First-principles data

At the r²SCAN level, Rh₂FeCa₂ in Immm, #71 shows a shear modulus of 32.8 GPa, a Young's modulus of 87.2 GPa, a Poisson ratio of 0.33, a density of 5.69 g/cm³, a hydrostatic bulk modulus of 83.2 GPa and a universal anisotropy index of 0.54.

At the r²SCAN level, CoMgSc₂C in P4/mmm, #123 shows a shear modulus of 72.6 GPa, a Young's modulus of 177 GPa, a Poisson ratio of 0.22, a density of 3.86 g/cm³, a hydrostatic bulk modulus of 104 GPa and a universal anisotropy index of 0.81.

At the r²SCAN level, Al₂GaLa₂Si in P6̄m2, #187 shows a shear modulus of 57.8 GPa, a Young's modulus of 138 GPa, a Poisson ratio of 0.19, a density of 4.98 g/cm³, a hydrostatic bulk modulus of 73.1 GPa and a universal anisotropy index of 0.20.

According to r²SCAN, Pd₇Sc₄Ge₆ in Im3̄m, #229 has a shear modulus of 54.1 GPa, a Young's modulus of 143 GPa, a Poisson ratio of 0.32, a density of 8.00 g/cm³, a hydrostatic bulk modulus of 134 GPa and a universal anisotropy index of 0.04.